Crystal  Space group  Case  Functional  Remark  Result
19H-SiC  -  -2.4% (0001) biaxial strain  CHGNet 0.3.0+D3(BJ) (machine-learned potential)  -  ΔE vs. the undeformed cell 14.36 meV atom⁻¹; average in-plane stress (σ$_{xx}$ + σ$_{yy}$)/2 (tensile > 0) -8.831 GPa
ordered Hf$_{0.5}$Ti$_{0.5}$MoO$_4$  P2/m, no. 10  +1.5% uniaxial deformation along [001]  SevenNet-l3i5 (machine-learned potential)  -  ΔE vs. the undeformed cell 0.887 meV atom⁻¹; axial stress under uniaxial loading (tensile positive) 1.604 GPa
monoclinic HfO2  P21/c  -1.5% biaxial strain in the (001) plane  PET-OMat-S (machine-learned potential)  -  ΔE vs. the undeformed cell 6.757 meV atom⁻¹; average in-plane stress (σ$_{xx}$ + σ$_{yy}$)/2 (tensile > 0) -6.277 GPa
SrZrO3  Imma  +1.2% shear strain between [010] and [001]  PBEsol  -  ΔE vs. the undeformed cell 0.475 meV atom⁻¹; shear stress σ$_s$ 0.929 GPa
RbZrBr$_3$  P6$_3$/mmc, no. 194  +3% [1$\bar{1}$00]/[11$\bar{2}$0] shear strain  PET-OMat-S (machine-learned potential)  -  ΔE vs. the undeformed cell 0.509 meV atom⁻¹; shear stress σ$_s$ 0.155 GPa
SiO$_2$  Cc, no. 9  +2.4% [100]/[010] shear strain  PBEsol  -  ΔE vs. the undeformed cell 0.466 meV atom⁻¹; shear stress σ$_s$ 0.486 GPa
ordered MgGe$_{0.5}$Si$_{0.5}$N$_2$  Pc, no. 7  +2.4% uniaxial deformation along [100]  PET-OMAD-S (machine-learned potential)  -  ΔE vs. the undeformed cell 4.961 meV atom⁻¹; axial stress under uniaxial loading (tensile positive) 5.994 GPa
Sc$_3$GaO$_6$  R3, no. 146  +3% (11$\bar{2}$0) biaxial strain  PBEsol  -  ΔE vs. the undeformed cell 16.01 meV atom⁻¹; average in-plane stress (σ$_{xx}$ + σ$_{yy}$)/2 (tensile > 0) 7.654 GPa
Cd2Sn2SSe3  R3m  -1% biaxial strain in the (10-10) plane  LDA  -  ΔE vs. the undeformed cell 1.379 meV atom⁻¹; average in-plane stress (σ$_{xx}$ + σ$_{yy}$)/2 (tensile > 0) -0.911 GPa
AgCuAl  Imm2, no. 44  +1% uniaxial deformation along [001]  MACE-MPA-0 (machine-learned potential)  -  ΔE vs. the undeformed cell 0.159 meV atom⁻¹; axial stress under uniaxial loading (tensile positive) 0.339 GPa
TaWC$_2$  P4/mmm, no. 123  +1.2% (001) biaxial strain  PBE  doubtful  ΔE vs. the undeformed cell 7.761 meV atom⁻¹
ordered Si$_{0.5}$Ge$_{0.5}$  P6$_3$mc, no. 186  under biaxial strain of -4.5% in the (0001) plane, other dimensions fixed  GFN1-xTB (tight binding)  -  ΔE vs. the undeformed cell 64.20 meV atom⁻¹; average in-plane stress (σ$_{xx}$ + σ$_{yy}$)/2 (tensile > 0) -11.02 GPa
MgCu$_2$  I4/mmm, no. 139  -3% uniaxial deformation along [100]  PBE+D3(BJ)  doubtful  ΔE vs. the undeformed cell -1.794 meV atom⁻¹
MgZn$_2$O$_3$  R3, no. 146  +0.8% (0001) biaxial strain  rigid-ion Morse (force field)  -  ΔE vs. the undeformed cell 0.702 meV atom⁻¹; average in-plane stress (σ$_{xx}$ + σ$_{yy}$)/2 (tensile > 0) 1.188 GPa
Pt3NiCu8  Pmmm  -0.75% uniaxial strain along [100]  MACE-MPA-0 (machine-learned potential)  -  ΔE vs. the undeformed cell 0.194 meV atom⁻¹; axial stress under uniaxial loading (tensile positive) -0.630 GPa
LiSbS$_2$  C2/c, no. 15  +1.6% uniaxial deformation along [010]  LDA  doubtful  ΔE vs. the undeformed cell 1.228 meV atom⁻¹; axial stress under uniaxial loading (tensile positive) 1.210 GPa
Fe$_2$PCl  -  two-dimensional (2D) nanosheet, uniaxial Δa/a$_0$ = +0.5%, with a the shortest lattice vector  PET-OMat-S (machine-learned potential)  -  ΔE vs. the undeformed cell 0.016 meV atom⁻¹; σ$_{2D}$ (uniaxial, tensile positive) 0.057 N/m
CeMo2CSi2  P4/mmm  +1% biaxial strain in the (110) plane  MACE-MPA-0 (machine-learned potential)  -  ΔE vs. the undeformed cell 2.895 meV atom⁻¹; average in-plane stress (σ$_{xx}$ + σ$_{yy}$)/2 (tensile > 0) 2.845 GPa
ordered W$_{0.5}$Mo$_{0.5}$O$_3$  I4/mmm, no. 139  +1.5% (100) biaxial strain  SevenNet-l3i5 (machine-learned potential)  -  ΔE vs. the undeformed cell 7.297 meV atom⁻¹; average in-plane stress (σ$_{xx}$ + σ$_{yy}$)/2 (tensile > 0) 5.302 GPa
Pb6SSe2Te3  C2  +2.4% biaxial strain in the (100) plane, other dimensions held  GFN1-xTB (tight binding)  -  ΔE vs. the undeformed cell 14.53 meV atom⁻¹; average in-plane stress (σ$_{xx}$ + σ$_{yy}$)/2 (tensile > 0) 2.989 GPa
Gd$_2$O$_2$Se  P$\bar{3}$m1, no. 164  +1.5% [0001] uniaxial strain, lateral dimensions fixed  SevenNet-l3i5+D3(BJ) (machine-learned potential)  -  ΔE vs. the undeformed cell 2.134 meV atom⁻¹; axial stress under uniaxial loading (tensile positive) 2.534 GPa
GeSi2O6  C222  +1% uniaxial strain along [001]  PBE  -  ΔE vs. the undeformed cell 0.345 meV atom⁻¹; axial stress under uniaxial loading (tensile positive) 0.772 GPa
HfZrC2  R-3m  -3.6% uniaxial strain along [1-100], other dimensions held  PET-OMat-S (machine-learned potential)  -  ΔE vs. the undeformed cell 24.14 meV atom⁻¹; axial stress under uniaxial loading (tensile positive) -17.48 GPa
Cd6SeSTe4  No. 143  -1.2% uniaxial deformation along [1-100]  LDA  -  ΔE vs. the undeformed cell 0.678 meV atom⁻¹; axial stress under uniaxial loading (tensile positive) -0.534 GPa